DFT results

DFT-r2SCAN run on threefold-coordinated Si atom with one dangling bond and three Si neighbours, near the interface between HfO₂ and Si(001), 0.7 Å into the Si from interface 2, the lower (001) face of Si against HfO2, total charge 0, reaction: Si-H + HCl → Si-Cl + H2 (remark: one path at one site in one model; not checked against measurements) finished: E(separated products) − E(separated reactants) = -0.87 eV